At the LAK on r²SCAN geometries level, a Zn atom (bonded to 5 O at 2.02 to 2.27 Å) in In-Ga-Zn oxide (amorphous, 10:1:1 metal atomic ratio) (quenched structure 6, no defects) (remark: such values missed their lab check; a learned potential made the glass) shows a C_Q (e²qQ/h) of ⁶⁷Zn of 17.2 MHz. According to harmonic transition-state theory on optB88-vdW//rev-vdW-DF2, the reaction SiH2I2* → SiH2I* + I* on Ni-terminated δ-Ni2Si(100) (b < a < c) with 22.9 Ni per nm² preadsorbed (cell cross-section 1.05 nm^2) (remark: the same calculation in rev-vdW-DF2 missed its lab check on clean surfaces' barriers; an adsorbed state may be short-lived; the saddle is mainly another motion than the bond's breaking; further bonds break past the saddle) has a log10 of the reverse reaction rate per site in s⁻¹ at unit coverages and 300 °C of -8.5. According to r²SCAN+rVV10, a Pt_Mo center in 2H-MoTe2 has a Pt–Te nearest-neighbour bond length for charge +2 of 2.67 Å, a Δr(Pt) from the lattice site, q = +2 of 0.29 Å, a Pt–Te nearest-neighbour bond length for charge +1 of 2.67 Å and a Δr(Pt) from the lattice site, q = +1 of 0.31 Å. According to LAK on r²SCAN geometries, cubic BN (F-43m) doped with Ge on 1.56% of the B sites (1.3×10²¹ cm⁻³) (without spin-orbit coupling, periodic arrangement of neutral dopant atoms, undoped bulk r2SCAN cell dimensions) (remark: not checked against measurements) has a carrier group velocity at the Fermi surface divided by that of the pristine host band, corrected for the array's zone folding of 0.99, a Fermi-surface spectral weight of the unfolded band of 97 %, a germanium admixture in the band at the Fermi energy of 6.6 % and a contribution of the replaced host atom to the band at the Fermi surface before doping of 1.0 %. According to r²SCAN ΔSCF on HSE06 geometries, an O atom (bonded to 2 Si at 1.63 to 1.64 Å with an angle of 149°; 2.0 Å from the defect's centre; at the Si/SiO2 interface at the channel's upper face) at a Si dangling bond (backed by two Si and one O) with added F (charge 0; 0.1 Å into the amorphous SiO2 from the Si/SiO2 interface at the channel's upper face) in a stack of HfO2/SiO2 on silicon(001) (model 2) (remark: atoms' shifts narrowly missed their lab check; one small model of the interface) has an O 1s binding energy shift with respect to the same atom without the defect of 0.15 eV. According to DFT (r2SCAN), ZnS (F-43m) (in tension along [100], other stresses relaxed) has a separation of the zinc–sulfur neighbours most extended by the load at 12.5% applied tensile strain of 2.377 Å, a separation of the zinc–sulfur neighbours most extended by the load at 15% applied tensile strain of 2.389 Å, a separation of the zinc–sulfur neighbours most extended by the load at 17.5% applied tensile strain of 2.403 Å, a separation of the zinc–sulfur neighbours most extended by the load at 20% applied tensile strain of 2.418 Å, a separation of the zinc–sulfur neighbours most extended by the load at 22.5% applied tensile strain of 2.435 Å and a separation of the zinc–sulfur neighbours most extended by the load at 25% applied tensile strain of 2.452 Å. According to hybrid DFT (HSE06), the complex formed by a vanadium-on-Si substitution and an Al-on-Si substitution in 4H-SiC (most favourable atomic arrangement for each defect charge) (remark: not checked against measurements) has a defect level E(0/-1) − Ev, hydrostatic strain with ΔV/V₀ = -1.5% of 1.599 eV, a defect level E(0/-1) − Ev, hydrostatic strain with ΔV/V₀ = +1.5% of 1.503 eV, an ε(0/-1) − E_VBM at -2% biaxial (001) strain of 1.589 eV, an ε(0/-1) − E_VBM at +2% biaxial (001) strain of 1.346 eV, a CTL (0/-1) from the valence band edge at -1% strain, [100] uniaxial loading, most favourable orientation of 1.499 eV and a CTL (0/-1) from the valence band edge at +1% strain, [100] uniaxial loading, most favourable orientation of 1.492 eV. According to CCSD(T)//ωB97X-D3(BJ), the gas-phase dissociative electron attachment e⁻ + BMe2Ph → BMe2⁻ + Ph (remark: not checked against measurements) has a thermochemical threshold at 0 K of 4.84 eV. At the hybrid DFT (HSE06) level, a Tc_Zr center in monoclinic ZrO2 (P21/c) (net magnetization 1 μB (q = +2), 2 μB (q = +1)) (remark: the host also self-traps holes; such energies were too low in their lab check) shows a vertical emission energy for radiative hole capture at charge state +1 of 0.26 eV and an optical ionization energy (vertical) for hole detrapping from charge +2 of 2.23 eV. According to binary-encounter-Bethe (BEB) theory on G0W0 levels//ωB97X-D3(BJ), gaseous GeCl2(NH3) (name: amminedichlorogermanium) (remark: not checked against measurements) has a σ_ion (total, electron impact, 70 eV) of 14.4 Å², a σ_ion (total, electron impact, 100 eV) of 13.6 Å², a σ_ion (total, electron impact, 200 eV) of 10.3 Å², a σ_ion (total, electron impact, 500 eV) of 5.82 Å² and a σ_ion (total, electron impact, 1000 eV) of 3.47 Å². At the HSE06 ΔSCF level, a Si atom (bonded to 1 H at 1.60 Å, 1 O at 1.63 Å and 2 Si at 2.33 to 2.34 Å; bonded to the added H; 0.4 Å into the Si0.75Ge0.25 from the interface) at interstitial H (charge +1; 1.4 Å into the Si0.75Ge0.25 from the interface) in a stack of film of SiO2 on (110) Si0.75Ge0.25 fully strained to Si (remark: atoms' shifts narrowly missed their lab check; one small model of the interface; the frozen core made Si's shifts 12% too large in test molecules) shows a Si 2p binding energy shift referenced to the average in the interior of defect-free Si0.75Ge0.25 of 1.79 eV. At the harmonic transition-state theory on RPBE//rev-vdW-DF2 level, the reaction Ni(CH3N(CH3)CH2C(CH3)O)(dmap)* → Ni(dmap)* + CH3N(CH3)CH2C(CH3)O* on Ni(111) (dmap: 1-dimethylamino-2-propoxide) (remark: no saddle was found on the path) shows a log10 of the rate constant of the forward reaction in s⁻¹ at 200 °C of 8.8, a log10 of the rate constant of the forward reaction in s⁻¹ at 300 °C of 9.8 and a log10 of the rate constant of the forward reaction in s⁻¹ at 400 °C of 10.5. According to rev-vdW-DF2, solid Pb(C12H20P)2 (C12H20P has SMILES CC(C)(C)c1ccc(C(C)(C)C)[p-]1) (molecular crystal, space group P21/c, 8 formula units per primitive cell, an ordered model of a disordered crystal) (remark: this method missed its lab check on differences between like compounds; this functional's sublimation energies depend on the pseudopotentials) has a sublimation energy excluding zero-point and thermal contributions of 143.2 kJ mol⁻¹, a sublimation enthalpy at 298 K, estimated as the static lattice energy magnitude minus 2RT of 138.2 kJ mol⁻¹, a negative of the intermolecular contribution to the lattice energy (−U_inter) of 150.2 kJ mol⁻¹ and an energy change on relaxing an isolated molecule from its crystal geometry of -7.0 kJ mol⁻¹. According to r²SCAN ΔSCF, the (Y_Hf + La_Hf) complex in ordered Hf0.5Zr0.5O2 (Pc) (polar orthorhombic phase, Hf and Zr in alternate (001) planes, charge 0, atom: Zr with 7 O at 2.04 to 2.51 Å, 3.7 Å from the defect) (remark: such values missed their lab check, which had only other elements) has a Zr 3d XPS chemical shift relative to the defect-free host of 0.29 eV, an initial-state Zr 3d binding-energy shift with respect to the pristine crystal of 0.34 eV and a final-state contribution to the Zr 3d core-level shift relative to the perfect crystal of -0.05 eV. According to r²SCAN+rVV10, a surface Co atom (bonded to 9 Co, and to P of the adsorbate; 0.1 Å above the adsorbate-free surface's top heavy atom) beside intact adsorbed PH3 on pristine cobalt (0001) substrate (adsorbate coverage of 1.19 per nm²) (remark: at best metastable, as a reacted form is lower) has a Co-Co bond length (min) of 2.43 Å, a length of the longest cobalt–cobalt bond of 2.55 Å and an interatomic distance of the Co-P bond (substrate to adsorbate) of 2.17 Å. At the r²SCAN ΔSCF level, an In_As center in CuAu-I ordered In0.5Ga0.5As (P-4m2) (In and Ga in alternate (001) planes (the real alloy is mostly random), charge +2, atom: Ga with 3 As at 2.43 to 2.49 Å and 1 In at 2.57 Å, 2.6 Å from the defect) (remark: such values missed their lab check, which had only other elements; the ground state's spin is unsure; one k-point can split like atoms by about 0.3 eV) shows a Ga 2p XPS chemical shift relative to the defect-free host of -0.07 eV, an initial-state Ga 2p binding-energy shift with respect to the pristine crystal of 0.10 eV and a final-state contribution to the Ga 2p core-level shift relative to the perfect crystal of -0.17 eV. At the B3LYP-D4/C-PCM with 12 explicit outer waters level, aqueous [Sn(CH2N5)(CH3N5)(OH)] (trigonal pyramidal, singlet, ligand bound by 2 ring N, protonated at ring N; ligand, in any protonation state: 5-aminotetrazolate) shows an average Sn–N(ring) bond length of 2.314 Å, a Sn–O(H) bond length (avg.) of 2.096 Å, a nHB donated to outer-shell waters of 2 and a number of hydrogen bonds accepted from outer-sphere water molecules of 4. At the DFT (r2SCAN) level, a Si_i center in zincblende GaAs (F-43m) (electrically neutral) (remark: its structure depends on the supercell's size) shows a d(Si–Ga) to the closest Ga atom of 2.36 Å, a Si–Ga stretching force constant for the nearest Ga atom of 8.4 eV/Å², a d(Si–As) to the closest As atom of 2.37 Å, a Si–As stretching force constant for the nearest As atom of 7.2 eV/Å², a d(Si–Ga) for the 2nd closest Ga atom of 2.40 Å and a Si–Ga stretching force constant for the 2nd nearest Ga atom of 7.2 eV/Å². At the r²SCAN+rVV10 level, the removal of one surface atom as Pd(g) on palladium (111) surface, bare before adsorption, with 11.4 × 10¹⁴ Br atoms/cm² adsorbed (0.79 nm^2 surface supercell) (remark: not checked against measurements; a rebuilt layer, which a real surface needn't reach; an upper bound; its electronic state is in doubt; r2SCAN+rVV10's magnetism here may be an artefact) shows a removal energy at the easiest site found, with any ligands taken from the surface of 4.63 eV. According to BEEF-vdW on rev-vdW-DF2 geometries, an ordered monolayer of the amine C12H27N (R-NH2 → RNH2*, R = dodecyl) on pristine tetragonal W2N (001), isostructural with β-Mo2N (3.64 molecules per square nanometre, with 2 in the computational cell) (remark: this kind of calculation missed its lab check; such changes were mostly too negative) has a work function difference (coated minus uncoated) of -2.22 eV. According to HSE06-D3(BJ)//r²SCAN+rVV10, the reaction O-H* + O-Zr(NEt2)3* → (O)2Zr(NEt2)2* + HNEt2 (later ligand exchange; following O-H* + Zr(NEt2)4 → O-Zr(NEt2)3* + HNEt2; the grafted Zr is bonded to one O of the surface) on a-SiO2 at a surface coverage of 4.1 OH/nm² (slab area 1.45 nm² per cell) (remark: one patch of a glass that a learned potential made) has a theoretical HOMO–LUMO gap of the thin slab before reaction (including surface states) of 4.68 eV, an energy of the slab's highest occupied state with respect to vacuum prior to reaction of -5.84 eV, a slab LUMO energy relative to vacuum before the reaction step of -1.16 eV and a theoretical thin-slab band gap including surface states at the transition state of 4.89 eV. At the RPBE level, Cu on Al sites at the coincidence-matched interface of Si-terminated 3C-SiC(111) with Al3Sc(111) (1.16 nm² of interface per solute atom, surface cell ratio 4:13, relative rotation 13.9°, residual SiC strain 4.1% / 4.1%) (remark: the same calculation in r2SCAN missed its lab check; an idealized interface, with no sites tried inside the SiC; the conductor would break within itself first; includes a transfer of charge that parted faces wouldn't have) shows a Rice-Wang embrittlement energy per solute atom, signed negative for embrittlers and positive for cohesion enhancers, solute ending up on the SiC fracture surface of 1.21 eV. At the RPBE on rescaled rev-vdW-DF2 geometries level, H_Rh in RhAl(110) (Al/Rh-terminated, site depth 0.2 Å) (H sitting off-center within the vacancy, E_f of the vacancy included) (remark: the same calculation in rev-vdW-DF2 missed its lab check on pure metals) shows an E_f(H_Rh) with μ_H = ½ E(H2, g) and μ_Rh from bulk Rh of 1.43 eV and a ΔE_seg (this site minus the equivalent site at 4.3 Å depth) of -1.34 eV. According to transition-state theory on PBEsol, Bi/Hf(0001) (single adatom, B step, triangular microfacet) (remark: the same calculation in r2SCAN+rVV10 missed its lab check on barriers) has a Γ_edge per path for hops along the step foot at 25 °C of 2.9e+07 s⁻¹, a Γ_edge per path for hops along the step foot at 100 °C of 2.5e+08 s⁻¹, a Γ_edge per path for hops along the step foot at 250 °C of 2.9e+09 s⁻¹ and a Γ_edge per path for hops along the step foot at 400 °C of 1.1e+10 s⁻¹. At the r²SCAN+rVV10//rev-vdW-DF2 level, the reaction TiF4(g) + 37/12 SiH3CH3(g) → TiSi2(s) + 1/3 SiF3CH3(g) + 3/4 SiF4(g) + 13/4 H2(g) + 11/4 CH4(g) (remark: this method missed its lab check, putting depositions too far uphill) shows an electronic energy of reaction of -2.41 eV, a Gibbs free energy change at 200 °C for gaseous reactants and products each at 1 bar of -3.55 eV, a Gibbs free energy change at 300 °C for gaseous reactants and products each at 1 bar of -3.80 eV and a Gibbs free energy change at 400 °C for gaseous reactants and products each at 1 bar of -4.05 eV. According to r²SCAN+rVV10, a rock-salt SrO supercell with 1 of its 16 Sr atoms replaced by Be (R3m, stress-free, axes apc ≤ bpc ≤ cpc) (remark: not checked against measurements) has a length of lattice vector a of 5.115 Å, a cell length b of 5.115 Å, a c of 5.115 Å, a volume per formula unit of 33.44 Å3 and a maximum absolute deviation of the lattice angles α, β, γ from 90° of 0.8 deg. At the rev-vdW-DF2 level, dmap release from adsorbed Al(dmap)Cl2, Al(dmap)Cl2* → AlCl2* + dmap*, on Al-terminated NiAl(100) (dmap: 1-dimethylamino-2-propoxide) (remark: this method puts whole depositions too far uphill) shows a reaction energy E_rxn, non-interacting separate adsorbates of 0.24 eV. According to r²SCAN+rVV10, Hf0.5Zr0.5O2, tetragonal, S.G. P42/nmc, cation sites 6.25% La and 3.12% W (fully relaxed, single Zr15Hf14La2WO64 SQS) has a density of 8.154 g cm⁻³ and an ω_eff of the polar phonons of 220 cm-1. At the r²SCAN+rVV10 level, the band of the S-H stretch of weakly hydrogen-bonded SH bonded to Ge (one mode per cell) at the reacting site before the step S-H* + SiMe3(NMe2) → S-SiMe3* + HNMe2 on 2×1-reconstructed (100) face of germanium with each row consisting of identically oriented SH–Ge–Ge–H dimers (supercell cross-section 1.3 nm²) shows a harm. freq. of 2595 cm-1 and a harmonic wavenumber after deuteration (H → D) of 1864 cm-1. At the HISS level, the molecular O2 interstitial defect in low-density a-InGaZnO4 (5.53 g/cc) (mean over near-void sites) (remark: a learned potential made the glass; not checked against measurements; it may sooner change its charge at most sites; a lower hop is often missed; one hop doesn't show how mobile it is) shows a lowest single-hop migration barrier of O2 in charge state 0 of 1.66 eV. At the DFT (r2SCAN) level, an O vacancy with added F near the HfO2/GaN(0001) interface (depth 0.8 Å in a-HfO2 from interface 1 with the Ga face (0001) of GaN) (remark: one site in one model; includes a wider rearrangement of the stack; a lower structure may be missing; not checked against measurements) shows an energy of reaction for passivation, with the atomic chemical potential fixed by F2 molecules and EF at the centre of the GaN band gap (negative if energy is released) of -5.63 eV and a passivation reaction energy (negative if exothermic) from HF, releasing 1/2 H2, Fermi level at mid-gap of GaN of -2.81 eV. At the optB88-vdW//rev-vdW-DF2 level, the reaction Pt(CH3)3Cp(g) + 23/2 O2(g) → Pt(s) + 8 CO2(g) + 7 H2O(g) (remark: this method missed its lab check, putting depositions too far uphill) shows an electronic energy of reaction of -49.18 eV, a Gibbs free energy change at 200 °C for gaseous reactants and products each at 1 bar of -50.06 eV, a Gibbs free energy change at 300 °C for gaseous reactants and products each at 1 bar of -50.31 eV and a Gibbs free energy change at 400 °C for gaseous reactants and products each at 1 bar of -50.57 eV.